According to PBEsol, cubic YPdAuIn (F-43m, no. 216) has an average DOS within approximately ±0.4 eV of the Fermi level of 0.489 states/eV per atom.
According to r²SCAN, Ti3NbNiCu3 (Pmm2) has an average DOS within approximately ±0.4 eV of the Fermi level of 0.573 states/eV per atom and a formation energy referenced to the Pmm2 phases of Ti4NiCu3 and Nb4NiCu3 of -16.10 meV/atom.